At the r2SCAN+rVV10//rev-vdW-DF2 level, the step in which adsorbed CHCHCHCCHCH and adsorbed O react to give adsorbed CHCHCCHCCH and adsorbed OH on Rh(100) (remark: the same calculation in rev-vdW-DF2 missed its lab check) shows a transition-state energy relative to the separately adsorbed reactants of 1.71 eV.
At the RPBE//rev-vdW-DF2 level, the reaction Ir(MeCp)(cod)* + O* → Ir(cyclo[C(CH2)CHCHCHCH])(cod)* + OH* on Ir(111) precovered with 5.0 O per nm² (1.61 nm² cell, cod: 1,5-cyclooctadiene) shows a transition-state energy relative to the separately adsorbed reactants of 1.37 eV.
According to optB88-vdW//rev-vdW-DF2, the reaction Ni(tmeda)Cl* + Al(C2H5)3Cl* → Ni(tmeda)(C2H5)Cl* + Al(C2H5)2Cl* on Al-terminated NiAl(100) (tmeda: tetramethylethylenediamine) (remark: the same calculation in rev-vdW-DF2 missed its lab check; close to its periodic image, so may depend on the cell's size; a much lower path may exist; only an estimate, as no saddle converged; further bonds break past the saddle) has a transition-state energy relative to the separately adsorbed reactants of 2.71 eV.
At the rev-vdW-DF2 level, MoF₆* + SiI₃* → MoF₅* + SiFI₃* over the Si-terminated (101̄1) surface of the hexagonal polymorph of MoSi₂ (remark: this method missed its lab check; the surface itself rearranges; an adsorbate has partly split; a much lower path may exist; only an estimate, as no saddle converged; further bonds break past the saddle) shows a transition-state energy relative to the separately adsorbed reactants of 1.84 eV.
According to optB88-vdW//rev-vdW-DF2, the reaction Ti(N(CH3)2)3(Cp)* + H* → Ti(N(CH3)2)3* + CpH* on N/Ti-terminated TiN(100) (remark: the same calculation in rev-vdW-DF2 missed its lab check; the path may rise further; a lower path, on which other bonds change too, may exist; only an estimate, as no saddle converged) has a transition-state energy relative to the separately adsorbed reactants of 2.12 eV.
At the RPBE//rev-vdW-DF2 level, the step in which adsorbed CH₂CHCHO and adsorbed O react to give adsorbed CH₂CHCO and adsorbed OH on Ni(111) shows a transition-state energy relative to the separately adsorbed reactants of 1.44 eV.
At the r2SCAN+rVV10//rev-vdW-DF2 level, the reaction Si2H6* + F* → SiH3SiH2* + HF* on Si-terminated PtSi(011) (axes b < a < c) precovered with 5.1 F per nm² (surface cell area 1.58 nm²) (remark: the same calculation in rev-vdW-DF2 missed its lab check on clean surfaces' barriers; it may split as it lands; the surface itself rearranges; only an estimate, as no saddle converged) shows a transition-state energy relative to the separately adsorbed reactants of 1.82 eV.
At the rev-vdW-DF2 level, the reaction H2* + Br* → HBr* + H* on Al-terminated D023-ZrAl3(110) (remark: this method missed its lab check; the saddle has no imaginary mode on a rigid slab) shows a transition-state energy relative to the separately adsorbed reactants of 1.53 eV.